Calculated properties

Formula & Space group & System & Theory & DOS within ~0.4 eV of E$_{F}$ [states/eV per atom] \\
\hline
Mg$_{2}$IrAl$_{3}$ & P6$_{3}$/mmc & - & WC & 0.397 \\
BaSr$_{2}$Ca$_{3}$ & P4/mmm & - & hybrid DFT (HSE06) & 1.205 \\
CuInGe$_{2}$O$_{6}$ & R3 & - & DFT (r2SCAN) & 0.653 \\
Ru$_{2}$Rh$_{4}$In$_{5}$Ga & I4mm & +3% axial strain in the [110] direction & SCAN+rVV10 & 0.394 \\